Simulation summary

La3CoSi3 in P-1 | DFT-r2SCAN | number of electrons in occupied 3p states per Si atom 2.8 | normalized first moment of the occupied Si 3p projected density of states about EF -2.60 eV
YNiAl3 in Pnma | DFT-r2SCAN | number of electrons in occupied 4d states per Y atom 2.2 | normalized first moment of the occupied Y 4d projected density of states about EF -2.02 eV | number of electrons in occupied 3d states per Ni atom 8.9 | normalized first moment of the occupied Ni 3d projected density of states about EF -2.41 eV | number of electrons in occupied 3p states per Al atom 2.3 | normalized first moment of the occupied Al 3p projected density of states about EF -3.26 eV
LaWMoSi2C in Pmmm | DFT-r2SCAN | interband contribution to ε2 at 3 eV 15 | interband contribution to ε2 at 5 eV 9.8
La4NiIr2 in C2/m | DFT-r2SCAN | average QTAIM atomic volume of La 27.5 Å^3 | average QTAIM atomic volume of Ni 22.3 Å^3 | average QTAIM atomic volume of Ir 32.4 Å^3
BaIr3Sn2 in P6/mmm | DFT-r2SCAN | average QTAIM atomic volume of Ba 24.1 Å^3 | average QTAIM atomic volume of Ir 22.9 Å^3 | average QTAIM atomic volume of Sn 16.7 Å^3
ordered SnTe0.75S0.25 in Pmn21 | r2SCAN+rVV10 | a-axis electron effective mass 0.16 m₀ | electron effective mass along [001] 0.29 m₀ | electron effective mass along the b axis 0.42 m₀
Zr2Rh5Si in Pbam | DFT-r2SCAN | formation energy from the elements -0.97 eV atom⁻¹
Cs2CuBr2Cl2 in Cmce | r2SCAN+U+rVV10 | volume per atom 32.8 Å^3/atom
CrFeAl in I4mm | DFT-r2SCAN | interband contribution to ε2 at 3 eV 16 | interband contribution to ε2 at 5 eV 9.3
VCr2Mn in Immm | DFT-r2SCAN | electronic density of states at the Fermi level N(EF) 0.17 per eV per atom
C8H6Br4 in P-1 | r2SCAN+rVV10 | energy above the convex hull 141 meV/atom | E_coh per atom 4.55 eV atom⁻¹ | D_calc 2.71 g/cm3
ZrZn2Al5 in I4/mmm | DFT-r2SCAN | volume-normalized absorption cross section of a small nanosphere in water (400–700 nm) 9.1 μm²/μm³ | volume-normalized absorption cross section of a small nanosphere in water (700–1350 nm) 2.8 μm²/μm³
CeRhSb in F-43m | DFT-HSE06 | computed Eg^dir 0.96 eV | computed band gap with SOC 0.78 eV | computed min. direct gap (incl. SOC) 0.87 eV
SbBr11 in P-1 | r2SCAN+rVV10 | formation energy from the elements -0.21 eV atom⁻¹
TaVAl2 in P4/mmm | DFT-r2SCAN | net spin moment 0.00 μ_B/atom
HfCr6P4 in P-6m2 | DFT-r2SCAN | distance between the nearest chromium and phosphorus atoms 2.31 angstrom | distance between the nearest hafnium and phosphorus atoms 2.76 angstrom